NbSe$_2$ (P6$_3$/mmc) by PBE+D3(BJ) -> resistivity times mean free path, ρλ (along c) 28.36 10⁻¹⁶ Ω m²
Al$_3$O$_4$ (Imma) by MACE-MPA-0 (machine-learned potential) (remark: doubtful: it relaxed to a cell whose proportions differ from the given one's by over 8%) -> bulk modulus 165 GPa
ZrTiO$_4$ (Pmn2$_1$), (001) biaxial strain, ε = -1.5% by DFT-PBE -> volume 11.7 Å³ per atom
GaS (F-43m) by PBE+D3(BJ) -> density of states within about 0.2 eV of the Fermi level 0.778 states/eV per atom, mean Fermi velocity 3.774 10⁵ m/s, energy relative to the R-3m structure 461.5 meV/atom
Mo$_3$Ru$_6$Co (P3m1), (0001) biaxial strain, ε = -2.25% by PET-OMat-S (machine-learned potential) -> volume 13.7 Å³ per atom
CdZnTe$_2$ (P3m1) by PBE+D3(BJ) -> calculated band gap 0.88 eV
hexagonal Ag$_2$O by PET-MAD-S 1.6 (machine-learned potential) -> lowest optical phonon at the zone centre (negative if imaginary) 118.8 cm⁻¹
Ca$_2$ZrTiO$_6$ (Fm-3m) by GW (G0W0@PBE) -> calculated band gap 4.01 eV
cubic antiperovskite Ca$_3$PbO by DFT-HSE06 -> calculated band gap 0.49 eV
TaNb$_5$AsP$_5$ (Cm) by PET-MAD-S 1.6 (machine-learned potential) -> volume 16.2 Å³ per atom
Ca$_2$TaSnO$_6$ (P4/mmm) by DFT (LDA) -> density of states within about 0.2 eV of the Fermi level 0.419 states/eV per atom
tsumoite (BiTe) by DFT-HSE06 (remark: doubtful: the step to a band edge, which was taken from another method's bands, may not hold here) -> calculated band gap 0.00 eV